DFT results

According to DFT (r2SCAN), Sr6N2BiP (#225) has a bulk modulus of 51 GPa.

According to GFN1-xTB (tight binding), Ga2AlAs3 (#156) has a bulk modulus of 57 GPa.

According to PET-OMat-S (machine-learned potential), L12 Fe3Ni (Pm-3m) has a bulk modulus of 107 GPa.

At the SevenNet-0 (machine-learned potential) level, TiTaNbO6 (#12) shows a bulk modulus of 198 GPa.

According to SevenNet-0 (machine-learned potential), Pb4C3Ge (#215) has a bulk modulus of 69 GPa.

At the PET-OMAD-S (machine-learned potential) level, GaAlAsSb (#156) shows a bulk modulus of 54 GPa.

Experiment gives SiC (β (cubic), F-43m) a bulk modulus of 224 GPa. According to non-SCC DFTB (tight binding), wurtzite SiC has a bulk modulus of 195 GPa.

According to GFN1-xTB (tight binding), GeSi2 (#164) has a bulk modulus of 79 GPa.

According to SevenNet-l3i5 (machine-learned potential), TiNiSi4 (#22) (remark: doubtful: it relaxed to a cell whose proportions differ from the given one's by over 8%) has a bulk modulus of 133 GPa.

At the PET-OMat-S (machine-learned potential) level, Mn3PtPdNi (Pmm2) (remark: not the ground state) shows a bulk modulus of 117 GPa.

At the PET-OMat-S (machine-learned potential) level, Co3Ni2Si10 (#71) shows a bulk modulus of 155 GPa.

Measurements on unstrained TiO2 (rutile, P42/mnm) find a bulk modulus of 203 GPa (powder, isothermal, K' assumed 4, cubic anvil press XRD). At the MACE-MPA-0 (machine-learned potential) level, TiO2 (#136) (constrained to the SnO2 lattice) shows a bulk modulus of 85 GPa.

At the DFT (r2SCAN) level, ThPd4Al8 (#139) (constrained to the ThCu4Al8 lattice) shows a bulk modulus of 177 GPa.

At the PET-OMat-S+D3(BJ) (machine-learned potential) level, PbZnI4 (#156) shows a bulk modulus of 16 GPa.

According to GFN1-xTB (tight binding), B4P2AsSb (R3m) has a bulk modulus of 149 GPa.

At the DFT (PBE) level, Ti4C3N (#221) shows a bulk modulus of 258 GPa.

According to DFT (PBEsol), MoSi3C4 (#156) has a bulk modulus of 221 GPa.

According to PET-OMat-S (machine-learned potential), CoPtSi2 (#123) (remark: doubtful: it relaxed to a cell whose proportions differ from the given one's by over 8%) has a bulk modulus of 187 GPa.

At the GFN1-xTB (tight binding) level, InGaAlP3 (#156) shows a bulk modulus of 71 GPa.

At the DFT (PBEsol) level, CSi2 (P-3m1) shows a bulk modulus of 140 GPa.

At the MACE-MPA-0 (machine-learned potential) level, CoPtCu2 (Pmmm) shows a bulk modulus of 168 GPa.

At the DFT (PBE) level, CSiO4 (F-43m) shows a bulk modulus of 178 GPa.

According to rVV10, TaWTe4 (#187) has a bulk modulus of 39 GPa.

According to PET-OMat-S (machine-learned potential), W3Nb3Co7 (#160) has a bulk modulus of 225 GPa.

According to SevenNet-l3i5 (machine-learned potential), AgMo3 (#65) has a bulk modulus of 195 GPa.

According to PET-OMat-S (machine-learned potential), TaNb2C3 (P2/m) has a bulk modulus of 294 GPa.

According to Stillinger-Weber (force field), Cd4Hg3SeTe6 (#160) has a bulk modulus of 44 GPa.

Measurements on Cr (Im-3m) find a bulk modulus of 160 GPa (bcc). At the DFT (r2SCAN) level, Cr (Im-3m) (remark: doubtful) shows a bulk modulus of 287 GPa.

According to SevenNet-l3i5 (machine-learned potential), Ga3Te2S (#164) has a bulk modulus of 45 GPa.

At the SevenNet-l3i5 (machine-learned potential) level, CrFeB2 (#109) shows a bulk modulus of 256 GPa.

At the DFT (PBEsol) level, Ga4Sb3P (P-43m) (on the lattice of In4Sb3P) shows a bulk modulus of 18 GPa.

According to PET-OMat-S (machine-learned potential), CrIr3Si4 (#146) has a bulk modulus of 133 GPa.